Simulation summary

* bare (100) face of copper, tricarbonyl(trimethylenemethane)ruthenium adsorbed on a full inhibitor layer of aniline (bound by aniline → C6H6N* + ½ H2; 3.9 per nm²), 1.01 nm² slab cell, gas phase at 10 Pa: transition-state theory on r²SCAN+rVV10 (remark: not checked against measurements; with estimated vibrations) lg θ_eq for molecular adsorption at 250 °C, with no reactions considered -8.4
* a-HfO2 slab with 6.7 surface OH per nm², bis(cyclopentadienyl)dihydridomolybdenum adsorbed, cell footprint 1.19 nm²: transition-state theory on r²SCAN+rVV10 (remark: not checked against measurements; one patch of a glass that a learned potential made) E_a(molecular desorption, 250 °C) in the Arrhenius rate law 1.24 eV, log10(ν_des / s⁻¹) for desorption of the intact molecule at 250 °C 17.5, lg(k_des/s⁻¹), molecular desorption, T = 150 °C 2.7, lg(k_des/s⁻¹), molecular desorption, T = 250 °C 5.5, lg(k_des/s⁻¹), molecular desorption, T = 350 °C 7.4, lg(k_des/s⁻¹), molecular desorption, T = 450 °C 8.8
* bare (0001) face of ruthenium, tetrakis(dimethylamido)hafnium adsorbed on a full inhibitor layer of 1-hexene (bound by BuCHCH2 → C6H11* + ½ H2; 4.4 per nm²), cell footprint 1.57 nm²: rev-vdW-DF2//r²SCAN+rVV10 (remark: not checked against measurements) energy change on adsorption of the intact molecule (negative if bound) -0.58 eV
* bare (110) face of tungsten, reaction C7H18NSi* → CH2* + C6H16NSi* at a full inhibitor layer of (diethylamino)trimethylsilane (bound by SiMe3(NEt2) → SiC7H18N* + ½ H2; 2.0 per nm²), cell footprint 1.48 nm²: rev-vdW-DF2//r²SCAN+rVV10 (remark: r2SCAN+rVV10 missed its lab check on layers' densities and losses) energy barrier 0.06 eV
* Cl-covered α-cristobalite SiO2(101) (Cl coverage 4.9 nm⁻²), MoCl5 adsorbed, cell footprint 1.63 nm²: r²SCAN+rVV10 (remark: not checked against measurements) energy change on adsorption of the intact molecule (negative if bound) -0.39 eV
* bare (110) face of molybdenum, reaction C7H15F3NSi* → CH2* + C6H13F3NSi* at a full inhibitor layer of (dimethylamino)dimethyl(3,3,3-trifluoropropyl)silane (bound by SiMe2(C2H4CF3)(NMe2) → SiC7H15NF3* + ½ H2; 2.0 per nm²), cell footprint 1.54 nm²: r²SCAN+rVV10 (remark: this method missed its lab check on layers' densities and losses; the reference surface relaxed to a lower form) energy barrier 0.33 eV
* a-Al2O3 slab with 7.2 surface OH per nm², reaction O-[C4H12NSi]* + MoO2(acac)2 → O-MoO(acac)2(O[C4H12NSi])* (MoO2(acac)2 = bis(acetylacetonato)dioxomolybdenum) at a full inhibitor layer of bis(dimethylamino)dimethylsilane (bound by SiMe2(NMe2)2 + H* → SiC4H12N* + C2H7N; 1.8 per nm²), less one molecule per cell,, cell footprint 1.11 nm²: r²SCAN+rVV10 (remark: not checked against measurements; one patch of a glass that a learned potential made; the slab has a lower form) reaction energy from the separated reactants to the adsorbed products -0.99 eV
* bare TiN(100) slab, inhibitor layer of 2,2,6,6-tetramethyl-3,5-heptanedione (enol) (bound by Hthd → C11H19O2* + ½ H2), cell footprint 1.78 nm²: optB88-vdW//r²SCAN+rVV10 (remark: r2SCAN+rVV10 missed its lab check on layers' densities and losses) saturation coverage, until sites run out or further molecules gain over 1.5 eV less than the first 1.7 molecules per nm²